Calculated properties

A surface Hf atom (bonded to 6 O, and to O of the adsorbate; 1.6 Å below the adsorbate-free surface's top heavy atom; one of 2 alike) beside the adsorbed product of the step O-H* + Ti(OiPr)4 → O-Ti(OiPr)3* + iPrOH on OH-terminated m-HfO2(-111) (terminal OH: 2.3 nm⁻², bridging OH: 2.3 nm⁻²) (adsorbed at an areal density of 0.76/nm²) was studied in HSE06 ΔSCF on r2SCAN+rVV10 geometries (remark: its lab check passed, but had no case like this; its calibration, in a metal, may not carry over; the product may have lower forms; less sure for a transition metal in a compound), where its core-level Hf 4f7/2 binding energy (from the vacuum level of the adsorbate-free surface, calibrated to one measured line) equals 21.44 eV.
Within ωB97M-V//ωB97X-D3(BJ), the gas-phase ion-pair formation e⁻ + 1-C4F8 → C2F5⁺ + C2F3⁻ + e⁻ (parent molecule: octafluoro-1-butene) (remark: not checked against measurements) is found to have a thermochemical threshold energy at 0 K of 11.35 eV.
Within r2SCAN+rVV10, H2S adsorbate on a substrate-free WS2 monolayer (associative (non-dissociative) adsorption at 0.72 nm⁻²) is found to have a net Bader charge on the adsorbate of 0.00 e and a vacuum level shift on adsorption of -0.06 eV.
Within r2SCAN+rVV10, a single Mo atom on free-standing graphene with an N-doped divacancy (4 rim C atoms replaced by N) (where the atom settles on the sheet) is found to have a Bader charge of Mo of 1.43 e, a Hirshfeld moment of Mo of 3.06 μB, a net spin moment of 3.93 μB and a shortest Mo-N distance of 2.04 Å.
Within HSE06, S_Ge point defect in unsupported puckered 2D GeS (remark: the same atoms are lower as another defect; one charge is never the lowest in HSE06 (negative U); such values missed their lab check) is found to have a transition level above valence band (0/-1) of 1.81 eV, a transition level below conduction band (0/-1) of 0.65 eV and a transition level relative to the vacuum level (0/-1) of -3.78 eV.
Within r2SCAN+rVV10 on rescaled rev-vdW-DF2 geometries, substitutional Ge at a site 4.3 Å below the Rh(111) surface (remark: the same calculation in rev-vdW-DF2 missed its lab check on pure metals; the slab may have a lower magnetic state) is found to have a substitution energy (Ge taken from solid Ge, Rh returned to solid Rh) of -0.66 eV.
Within HSE06 on r2SCAN geometries, an O atom (neighbours Zn at 2.00 Å (which has 4 O), Zn at 2.04 Å (5 O), In at 2.10 Å (4 O), In at 2.24 Å (6 O); H at 2.29 Å; 2.29 Å from the defect) at an O vacancy holding two H (charge +1; as two H on metals; the missing O was bonded to 2 In and 2 Zn; nearest metals Zn at 1.9 Å, In at 2.1 Å, In at 2.3 Å, Zn at 3.0 Å and Zn at 3.4 Å) in amorphous indium-zinc oxide (1:2 In:Zn) (remark: a learned potential made the glass; this form is never the stable one in HSE06) is found to have an isotropic ¹⁷O hyperfine coupling of -36.5 MHz, a principal ¹⁷O hyperfine value (smallest in size) of -16.1 MHz, a principal ¹⁷O hyperfine value (middle in size) of -16.5 MHz and a principal ¹⁷O hyperfine value (largest in size) of -76.8 MHz.
the F⁻-assisted Si–O hydrolysis step in the aqueous etching of SiO2 (modeled by the Si(OH)3-OSi(OH)3 cluster) (1 M etchant, 3 more waters treated explicitly, associative channel) was studied in r2SCAN-D4/SMD//B3LYP-D4 (remark: this method missed its lab check), where its Gibbs energy of the reactant complex relative to the separated reactants (25 °C) equals -20.5 kJ/mol, its Gibbs energy of the intermediate relative to the separated reactants (adduct, 25 °C) equals 43.0 kJ/mol, its Gibbs energy of the second transition state relative to the separated reactants (Si-O breaks and H transfer, 25 °C) equals 45.9 kJ/mol and its Gibbs energy of the product complex relative to the separated reactants (25 °C) equals -16.4 kJ/mol.